Simulation summary

WSi2 in I4/mmm, Sn on W's site, rich limits set by the pure elements or spontaneous vacancies, ignoring other compounds
functional: PBEsol on r2SCAN geometries
remark: not checked against measurements; may not be converged with the cell's size
defect formation energy of dissolved Sn, W-rich chemical potentials, bulk Sn reference: 5.98 eV
defect formation energy of dissolved Sn, Si-rich chemical potentials, bulk Sn reference: 4.64 eV

CNH_ads → CN_ads + H_ads on silicon-terminated NbSi$_{2}$(10$\bar{1}$2)
functional: rev-vdW-DF2
remark: this method missed its lab check; the surface itself rearranges
reaction barrier measured from the adsorbed reactant: 1.37 eV